DFT-r2SCAN predicts that a neutral P interstitial in Ag8P [I4/mmm] (27-atom cell) has an average DOS within approximately ±0.4 eV of the Fermi level of 0.255 states/eV per atom.
MS1 predicts that Ba2AgIn3Sn4 [C222] has an average DOS within approximately ±0.4 eV of the Fermi level of 0.346 states/eV per atom.